## MoN (P63/mmc), Nb substituting for Mo (site 2 of 2), 1 in 16
DFT (PBEsol) results
DOS within ~0.4 eV of E<sub>F</sub>: 0.430 states/eV per atom

## Hf<sub>2</sub>TiVO<sub>8</sub> (Cmm2), neutral vanadium on the hafnium site (site 2 of 2), supercell of 24 atoms
MS2 results
DOS within ~0.4 eV of E<sub>F</sub>: 0.158 states/eV per atom
near-E<sub>F</sub> spin polarization: 99.87 %
total magnetic moment per cell: 3 μB
largest local magnetic moment (spin contribution): 1.091 μB

## Au<sub>5</sub>Cd<sub>8</sub> (I-43m)
r2SCAN meta-GGA results
remark: doubtful
DOS within ~0.4 eV of E<sub>F</sub>: 0.206 states/eV per atom

## RuNiGe<sub>4</sub> (R-3m)
DFT (PBE) results
DOS within ~0.4 eV of E<sub>F</sub>: 0.492 states/eV per atom

## TiTa3C3 (R3m), Nb substituting for Ta (site 1 of 3), 1 in 12
DFT-LDA results
DOS within ~0.4 eV of E<sub>F</sub>: 0.426 states/eV per atom

## NbMoAl<sub>10</sub> (R-3)
DFT (PBEsol) results
DOS within ~0.4 eV of E<sub>F</sub>: 0.233 states/eV per atom

## TaW<sub>3</sub>S<sub>8</sub> (Pmm2), neutral sulfur vacancy (site 4 of 4), supercell of 24 atoms
PBE+D3(BJ) results
DOS within ~0.4 eV of E<sub>F</sub>: 0.259 states/eV per atom

## Hf<sub>2</sub>ZrTiS<sub>2</sub>Se<sub>6</sub> (Cm)
rev-vdW-DF2 results
DOS within ~0.4 eV of E<sub>F</sub>: 0.184 states/eV per atom
energy relative to the composition-weighted average of HfZrSSe<sub>3</sub> and HfTiSSe<sub>3</sub> in their C2/m forms: 4.018 meV per atom